Computed values

With r²SCAN, we obtain for GaRbCs<sub>2</sub>F<sub>6</sub> [Fm-3m] (remark: without LO-TO splitting) a highest Γ-point phonon frequency of 532 1/cm. With PET-OMat-S (machine-learned potential), we obtain for HgTl<sub>2</sub>SiSe<sub>4</sub> [I-42m] (+3% equibiaxial strain in (100)) (remark: without LO-TO splitting) a highest Γ-point phonon frequency of 379 1/cm. Calculations on BiAgLi<sub>2</sub>F<sub>6</sub> [R3] with r²SCAN (remark: without LO-TO splitting) yield a highest Γ-point phonon frequency of 427 1/cm. With HSE06+D3(BJ), we obtain for 1T-NbSe<sub>2</sub> (uniaxial strain ε = +1.5% along [1-100]) (remark: without LO-TO splitting) a highest Γ-point phonon frequency of 333 1/cm. Calculations on Ag<sub>3</sub>Mg<sub>2</sub>Ca [P4/mmm] with PBEsol (remark: without LO-TO splitting) yield a highest Γ-point phonon frequency of 232 1/cm. With PBEsol, we obtain for Ag<sub>2</sub>BeGeS<sub>4</sub> [I-4] (under +1.12% shear between [110] and [001]) (remark: without LO-TO splitting) a highest Γ-point phonon frequency of 527 1/cm. With HSE06, we obtain for BiK<sub>3</sub>Se<sub>4</sub> [Cmmm] (remark: without LO-TO splitting) a highest Γ-point phonon frequency of 182 1/cm. Calculations on Pb<sub>4</sub>BeSSe<sub>4</sub> [R3m] with PBEsol (remark: without LO-TO splitting) yield a highest Γ-point phonon frequency of 391 1/cm. With PET-MAD-S 1.6+D3(BJ) (machine-learned potential), we obtain for Al<sub>3</sub>B<sub>2</sub>As<sub>5</sub> [Imm2] (remark: without LO-TO splitting) a highest Γ-point phonon frequency of 605 1/cm. With PET-MAD-S 1.6 (machine-learned potential), we obtain for Al<sub>2</sub>PtMo [P4/mmm] (-1% equibiaxial strain in (001)) (remark: without LO-TO splitting) a highest Γ-point phonon frequency of 384 1/cm. With PBEsol, we obtain for MoWTaC<sub>3</sub> [R3] (remark: without LO-TO splitting) a highest Γ-point phonon frequency of 634 1/cm. With PET-OMAD-S (machine-learned potential), we obtain for ZnPd<sub>3</sub> [Pm-3m] (+1.5% equibiaxial strain in (001)) (remark: without LO-TO splitting) a highest Γ-point phonon frequency of 229 1/cm. With r²SCAN, we obtain for Ag<sub>2</sub>Au<sub>3</sub> [C2/m] (under an applied pressure of 8 GPa) (remark: without LO-TO splitting) a highest Γ-point phonon frequency of 172 1/cm. Calculations on Lu<sub>3</sub>TeS<sub>2</sub> [P-3m1] with HSE06 (remark: without LO-TO splitting) yield a highest Γ-point phonon frequency of 293 1/cm. With PBEsol, we obtain for SnMgCuAgTe<sub>4</sub> [I-4] (remark: without LO-TO splitting) a highest Γ-point phonon frequency of 253 1/cm. With PBEsol, we obtain for Mg2Zn3S4Te [R3m] (-1.5% biaxial strain in the (0001) plane) (remark: doubtful: differences from other cells or methods may come from unequal k-meshes, smearings or other settings; without LO-TO splitting) a highest Γ-point phonon frequency of 387 1/cm.